{"formula": "BaPb3Dy2Ta2O12", "sg": "P21", "case": "temperature: 300, mass of: Ba, mass: 87.6", "xc": "Boltzmann equation in r²SCAN, with Ba's mass set to 87.6", "average lattice thermal conductivity at 300 K (BTE, r2SCAN) with the atomic mass of one element changed [W m-1 K-1]": 1.06, "r2SCAN Boltzmann-transport lattice thermal conductivity κ_l along the best-conducting direction at 300 K after mass substitution on one element [W m-1 K-1]": 1.18, "lowest directional κ_L at 300 K (r2SCAN, phonon BTE, mass of one element altered) [W m-1 K-1]": 0.97, "κ_L,max/κ_L,min at 300 K (r²SCAN, BTE, mass of one element modified)": 1.22, "mean phonon thermal conductivity of the isotopically pure crystal at 300 K from the Boltzmann transport equation in r2SCAN, with the mass of one element altered [W m-1 K-1]": 1.07, "mean fractional linewidth ⟨Γ/ω⟩ at T = 300 K from the phonon BTE (r2SCAN, one element assigned a different mass) [%]": 5.18}
{"formula": "AlZnLuC2", "sg": "P3m1", "case": "temperature: 300, mass of: C, mass: 3.0", "xc": "Boltzmann equation in r²SCAN, with C's mass set to 3", "average lattice thermal conductivity at 300 K (BTE, r2SCAN) with the atomic mass of one element changed [W m-1 K-1]": 21.82, "r2SCAN Boltzmann-transport lattice thermal conductivity κ_l along the best-conducting direction at 300 K after mass substitution on one element [W m-1 K-1]": 24.22, "lowest directional κ_L at 300 K (r2SCAN, phonon BTE, mass of one element altered) [W m-1 K-1]": 17.01, "κ_L,max/κ_L,min at 300 K (r²SCAN, BTE, mass of one element modified)": 1.42, "mean phonon thermal conductivity of the isotopically pure crystal at 300 K from the Boltzmann transport equation in r2SCAN, with the mass of one element altered [W m-1 K-1]": 22.79, "mean fractional linewidth ⟨Γ/ω⟩ at T = 300 K from the phonon BTE (r2SCAN, one element assigned a different mass) [%]": 0.72}